DFT results

[r²SCAN] cubic BaFeO3 (space group Pm-3m), (211) surface (remark: on (211), N next to Fe, H to Ba, Fe and O): barrier to splitting adsorbed NH3 in r2SCAN = 0.79 eV, barrier to splitting gaseous NH3 in r2SCAN = 0.09 eV, transition-state energy for splitting NH3 in r2SCAN = 0.094 eV